Calculated properties

Crystal & Symmetry & Case & Theory & Remark & Result \\
\hline
adsorbed MoO2Cl2 on bare Cu(110) & - & adsorbed without dissociation, 0.93/nm² & rev-vdW-DF2 & partly dissociated, with a bond stretched by over 18%; at best metastable, as a reacted form is lower in r2SCAN+rVV10 & shortest bond from adsorbate Mo to surface Cu 2.71 Å \\
α-cristobalite SiO2(101) surface carrying 4.9 Si-H per nm² & - & surface Si atom (bonded to 3 O, and to O of the adsorbate; 0.5 Å below the adsorbate-free surface's top heavy atom) beside reacted acetic acid (turned into C2H5O2 (with H from the slab, on Si)), surface coverage 0.61 nm⁻² & r2SCAN on r2SCAN+rVV10 geometries & other products may be lower & Bader charge on Si in the ground state 3.23 e; final-state partial charge on Si from Bader analysis, including the charge of the core hole 3.49 e \\
third transition state in the aqueous cleavage of the Si-C bond of SiF3-C≡CH (a cluster model of a low-k film, as made or after a plasma) by water & - & 3 further explicit waters, in pure water, associative path; at this point: Si-C breaks and 2 H transfers & ωB97M-V/SMD//B3LYP-D4 & - & Si–C(leaving group) Wiberg bond index 0.34; IAO charge on the central Si atom 2.00 e; IAO-derived partial atomic charge on the C being displaced -0.49 e \\
amorphous Ga-Zn-O with Ga:Zn = 1:1 & - & O atom (bonded to 1 Ga and 3 Zn; 3.37 Å from the defect) at an O vacancy (charge 0; the missing O was bonded to 2 Ga and 1 Zn; nearest metals Zn at 1.5 Å, Ga at 1.6 Å, Ga at 2.5 Å, Zn at 3.0 Å and Ga at 3.3 Å) & HSE06 on r2SCAN geometries & such values missed their lab check; a learned potential made the glass; the sign means little, as η is near 1 & oxygen-17 quadrupolar coupling C_Q 2.46 MHz \\
hexagonal La2O3 & - & nitrogen dopant on an oxygen site adjacent to an aluminum dopant on a lanthanum site, charge 0, spin 1/2, on the O site with 6 La at a mean 2.73 Å, about Cs symmetry, nucleus: O with 1 Al at 1.80 Å and 3 La at 2.55 to 2.66 Å, 3.2 Å from the atom with the most spin, mean of 2 alike & HSE06 & this charge is never the stable one & Np↑ − Np↓ in the atom's PAW sphere 0.014 electrons \\
bare Pt(111) surface & - & ordered monolayer of the phosphonic acid C18H39O3P (R-PO(OH)2 → RPO3* + H2, R = octadecyl), 5 molecules per square nanometre, with 1 in the computational cell & optB88-vdW on rev-vdW-DF2 geometries & this kind of calculation missed its lab check; such changes were mostly too negative; noisy by about 0.05 eV & work function shift relative to the uncoated surface -1.68 eV \\
bare, distorted (100) surface of cubic TaN & - & surface Ta atom (bonded to 5 N, and to O of the adsorbate; 0.4 Å below the adsorbate-free surface's top heavy atom; one of 2 alike) beside intact adsorbed O3, surface coverage 0.65 nm⁻² & r2SCAN ΔSCF on r2SCAN+rVV10 geometries & its lab check passed, but had no case like this; the thin slab distorts; the surface is metastable, as it has a lower form; the slab is probably too thin, so it may be 0.4 eV off; at best metastable, as a reacted form is lower & Ta 4f7/2 chemical shift referenced to the substrate's own Ta 4f7/2 line -0.02 eV; initial-state part of BE(Ta 4f7/2) − BE(substrate Ta 4f7/2) -0.29 eV; final-state component of the Ta 4f7/2 CLS (referenced to the substrate line) 0.27 eV \\
fluorine substituting for oxygen in amorphous indium zinc oxide with In:Zn = 1:3 & - & - & HISS & a learned potential made the glass; not checked against measurements; a lower hop is often missed; one hop doesn't show how mobile it is & σ(Em,min) over sites, F single hop, q = +1 0.54 eV \\
gaseous BMe2(NEtMe) & - & name: (ethylmethylamino)dimethylborane & binary-encounter-Bethe (BEB) theory on G0W0 levels//ωB97X-D3(BJ) & not checked against measurements & E(σ_max) for electron-impact ionization 72 eV \\
an O vacancy near the interface of HfO2/SiO2 on Si(110) & - & 0.5 Å into the amorphous SiO2 from interface 1, the upper (110) face of Si against SiO2, total charge 0, reaction: Si-Si + H2O → Si-OH + H-Si & r2SCAN + transition-state theory with a kT/h prefactor & one path at one site in one model; more than one step, with one saddle converged; not checked against measurements & log10(kf/s⁻¹) with zero-point energy correction at 125 °C -22.8; log10(kf/s⁻¹) with zero-point energy correction at 400 °C -8.0; log10(k_rev/s⁻¹) with zero-point energy correction at 125 °C -32.4; log10(k_rev/s⁻¹) with zero-point energy correction at 400 °C -13.7 \\
wurtzite ZnO & - & arsenic dopant on a zinc site, overall spin moment 1 μB when the defect charge is +2, 0 μB when it is +1 & HISS & one charge is never the lowest (negative U); such values missed their lab check & Eem for electron capture at q = +2 (vertical, if radiative) 0.14 eV; vertical electron photoionization energy of the defect in charge state +1 3.36 eV; classical (Franck-Condon) emission energy for radiative hole capture at charge +1 0.10 eV; vertical photoionisation energy for hole release from charge state +2 3.32 eV \\
CoAl & Pm-3m & in hydrostatic tension & r²SCAN & not checked against measurements; run without spin, though a magnetic state lies lower at the highest stress & theoretical strength in hydrostatic tension at the first true-stress peak 33.9 GPa; mean linear strain ε_eng at σ_peak 16 %; ideal strength normalized by the triaxial modulus 3B 0.057 \\
amorphous Ga-Zn-O with Ga:Zn = 1:5 & - & O atom (bonded to 1 Ga and 2 Zn; to 1 Ga and 3 Zn without the defect; 3.49 Å from the defect) at interstitial H (charge -1; as a hydroxyl; nearest metals Ga at 2.4 Å, Zn at 2.6 Å, Zn at 2.7 Å, Zn at 2.8 Å and Zn at 2.8 Å) & r²SCAN & such values missed their lab check; a learned potential made the glass; metals trap two of the electrons, and in HSE06 such forms are almost never as stable as charge +1; includes a lasting rearrangement of the glass & oxygen-17 quadrupolar coupling C_Q 4.68 MHz; quadrupolar asymmetry 0.78 \\
Si(100)-(2×1) with coadsorbed OH and H (one pair per dimer, all OH along one edge of the dimer row) & - & band of the Si-O stretch of OH bonded to Si (2 modes per cell) at the reacting site before the step O-H* + Hf(NEtMe)4 → O-Hf(NEtMe)3* + HNEtMe, A_cell = 1.2 nm² & r2SCAN+rVV10 & - & contrib. of named motion to band 80 % \\
reaction Ni(Me-amd)2(g) + 3 Al(CH3)3(g) → NiAl(s) + 2 Al(Me-amd)(CH3)2(g) + 5 CH3(g) & - & Me-amd: N,N'-dimethylacetamidinate & ωB97M(2) with measured sublimation enthalpies and rev-vdW-DF2's formation energy of the solid & the same calculation in ωB97M-V missed its lab check & ΔrH(298 K) 4.09 eV \\
reaction Ru(cymene)(tmm)* → Ru(cymene)* + tmm* on Ru(0001) precovered with 5.0 O per nm² & - & 1.59 nm² cell, cymene: p-cymene, tmm: trimethylenemethane & harmonic transition-state theory on rev-vdW-DF2 & this method missed its lab check on clean surfaces' barriers; the path may rise further; any barrier to entering the layer is left out; only an estimate, as no saddle converged; may be too fast, as any rise to the separated fragments isn't counted & base-10 logarithm of the reaction probability per incident gas molecule at 300 °C, if not blocked by the layer -3.4 \\
amorphous In-Ga-O with In:Ga = 1:2 & - & O atom (of a hydroxyl; neighbours Ga at 1.98 Å (which has 5 O), In at 2.16 Å (6 O), In at 2.51 Å (7 O); H at 1.002 Å; 1.0 Å from the defect) at interstitial H (charge +1; as a hydroxyl; nearest metals Ga at 2.3 Å, Ga at 2.4 Å, In at 2.5 Å, Ga at 3.0 Å and In at 3.0 Å) & LAK ΔSCF on r2SCAN geometries & a learned potential made the glass; without the cell's charged background, about 0.2 eV higher per unit of positive charge & oxygen 1s core-level binding energy minus its mean value in the film without defects 1.00 eV \\
monoclinic HfO2 & No. 14 & titanium dopant on a hafnium site adjacent to a sulfur dopant on an oxygen site, charge -1, spin 1/2, on the O site with 3 Hf at a mean 2.08 Å, about C1 symmetry, nucleus: Ti with 5 O at 1.91 to 2.20 Å and 1 S at 2.31 Å, part of the defect and with the most spin & r2SCAN on HSE06 geometries & - & N↑ − N↓ in the atom's Voronoi cell 0.862 electrons \\
reaction Ti(N(CH3)2)3(Cp)* + H* → Ti(N(CH3)2)2(Cp)* + HN(CH3)2* on Si/Ti-terminated C54-TiSi2(131) (axes a < b < c) & - & - & harmonic transition-state theory on RPBE//rev-vdW-DF2 & an adsorbate's ring lies on the surface, and has nearly left its metal; only an estimate, as no saddle converged & log₁₀(k1/s⁻¹), forward step, per site with θ = 1 for each adsorbed reactant, T = 200 °C 0.2; log₁₀(k1/s⁻¹), forward step, per site with θ = 1 for each adsorbed reactant, T = 300 °C 2.4; log₁₀(k1/s⁻¹), forward step, per site with θ = 1 for each adsorbed reactant, T = 400 °C 3.9 \\
clean Rh(111) surface & - & band of the Mo-Cl stretch of Cl bonded to Mo (one mode per cell) at the reacting site after the step MoO2Cl2 → MoO2Cl* + Cl*, A_cell = 1.0 nm² & r2SCAN+rVV10 & such values missed their lab check in r2SCAN+rVV10; the product may have lower forms & harmonic vibrational frequency 413 cm^-1 \\
h-BN & - & hydrogen in an interstitial position adjacent to an oxygen dopant on a nitrogen site, at the measured lattice, charge +1, spin 1/2, about Cs symmetry, nucleus: O with 3 B at 1.47 to 1.55 Å, part of the defect, 2.21 Å from the atom with the most spin & r2SCAN on HSE06 geometries & in a test radical the isotropic part was over 25% off the all-electron value & isotropic hyperfine parameter a for ¹⁷O -32.7 MHz; axial component of the ¹⁷O hyperfine tensor, (A∥ − A_iso)/2 -6.78 MHz \\
initially bare rutile GeO2(110), after replacing 5.6 O per nm² by 2 Br each & - & 1.07 nm² cell & RPBE//r2SCAN+rVV10 & a rebuilt layer, which a real surface needn't reach; sensitive to the slab's thickness & shift of the vacuum level from the unmodified surface, relative to the potential deep in the slab -0.81 eV \\
NaCl & Fm-3m & in tension along [111], other stresses relaxed & PBEsol & not checked against measurements; in r2SCAN an instability sets in before the peak & engineering tensile strain at peak stress 52.5 % \\
β-Ga2O3 & No. 12 & silicon dopant on a gallium site adjacent to a magnesium dopant on a gallium site, charge +1, spin 1/2, on the Ga site with 4 O at a mean 1.84 Å and the Ga site with 6 O at a mean 2.00 Å, about C1 symmetry, nucleus: Ga with 4 O at 1.81 to 1.92 Å, 1.92 Å from the atom with the most spin & DD-PBE0 on HSE06 geometries & - & ⁶⁹Ga quadrupole coupling constant 36.7 MHz; N↑ − N↓ in the atom's Voronoi cell -0.005 electrons \\